Simulation summary

We ran r2SCAN on potassium samarium iridium oxide (K2Sm2IrO7) (space group R-3c) and found that its distance between the nearest iridium and oxygen atoms is 1.93 Å, its distance between the nearest samarium and oxygen atoms is 2.23 Å and its distance between the nearest potassium and oxygen atoms is 2.65 Å.
When Sr2Ca6Ir (space group Fm-3m) is calculated with PBEsol with spin–orbit coupling, the plasma energy ħω_p is 2.3 eV, the vF,rms is 0.30 ×10⁶ m/s, the Fermi-level density of states g(EF) summed over spin is 0.90 per eV per atom, the electron-phonon interaction constant λel-ph is 0.16, the transport electron-phonon coupling constant is 0.15 and the phonon energy at 50% of the integrated transport EPC strength λtr is 8.3 meV.
When barium yttrium copper telluride (BaYCuTe3) (space group Cmcm) is calculated with r²SCAN with spin–orbit coupling (remark: The undoped crystal's own electrons and holes change the coefficient by 10 μV/K or more up to 10¹⁸ per cm³ at 600 K and up to 10¹⁹ at 900 K, and the second set's often at heavier doping and lower temperature too. Those values hang on the gap, and on giving electrons and holes the same relaxation time. r2SCAN usually makes a gap too narrow. HSE06 gives these bands a gap of 0.90 eV), the intrinsic carrier density at 300 K is 1e+14 cm^-3, the intrinsic carrier density at 600 K is 9.7e+16 cm^-3 and the intrinsic carrier density at 900 K is 1.3e+18 cm^-3.
We ran r2SCAN on Ho2CdGe2 (space group P4/mbm) and found that its plasma energy ħω_p is 3.0 eV, its vF,rms is 0.53 ×10⁶ m/s, its logarithmic moment ωln of the Eliashberg function is 12 meV, its root-mean-square phonon energy ħω_2 weighted by electron–phonon coupling is 15 meV, its product λ⟨ω²⟩ of electron-phonon coupling strength and mean-square phonon energy is 65 meV² and its phonon energy at 50% of the integrated e-ph coupling strength λ is 13 meV.
We ran r²SCAN+U and HSE06 on Mg2VO2(BO3) (space group Pbam) and found that its ion-clamped dielectric constant is 3.35, its lattice contribution to the static dielectric constant is 5.63, its real part of the refractive index is 1.83, its Δn is 0.108, its reflectivity below the band gap is 0.086 and its αe is 8.96 Å³ per formula unit.
When ordered Sr0.5Ca0.5FeAsF (space group P4mm) is calculated with r²SCAN and PBEsol+U (remark: signs depend on the cell's orientation), the e15 coefficient is -0.18 C/m2, the e31 coefficient is -0.06 C/m2 and the e33 coefficient is 0.00 C/m2.
When aluminum tin sulfide (Al4SnS7) (space group Pmn21) is calculated with r2SCAN, the rms displacement of Al along the a axis at 298 K is 0.104 Å, the root mean square displacement (RMSD) of Al along the crystallographic b axis at 298 K is 0.110 Å, the u_rms of Al along c at 298 K is 0.103 Å, the rms displacement of Sn along the a axis at 298 K is 0.131 Å, the root mean square displacement (RMSD) of Sn along the crystallographic b axis at 298 K is 0.136 Å and the u_rms of Sn along c at 298 K is 0.145 Å.
When PbGaO(BO3) (space group Pnma) (at 600 kelvin) is calculated with r2SCAN, the lattice thermal conductivity along the a axis is 1.4 W m-1 K-1, the κL along b is 2.3 W m-1 K-1 and the κph ∥ c is 1.7 W m-1 K-1.
We ran r2SCAN on BeSnAsP (space group Cc) and found that its constant-volume specific heat capacity at 298 K is 0.361 J g⁻¹ K⁻¹.
When electron transport in In5SnSb3Te (space group P1) is calculated with HSE06 with spin–orbit coupling, the maximum power factor divided by relaxation time at 600 K with a Seebeck coefficient magnitude of at least 100 μV/K is 1.1 ×10¹⁰ W/(m K² s).
When calcium indium phosphide (CaIn2P2) (space group P63/mmc) (at 300 kelvin) is calculated with r2SCAN, the heat-carrier mean free path (median) is 76 nm, the median heat-carrier speed is 2.6 km/s and the median lifetime of the phonons responsible for heat conduction is 27 ps.
When ZnAl2Te2Se2 (space group P1) is calculated with r²SCAN+rVV10, the ω_max is 375 cm-1, the ωLO,max at Γ is 375 cm-1, the average phonon wavenumber is 178 cm-1, the Debye characteristic temperature from the first moment of the phonon spectrum is 341 K, the largest gap in the phonon spectrum is 77 cm-1 and the zero-point energy correction is 33.1 meV per atom.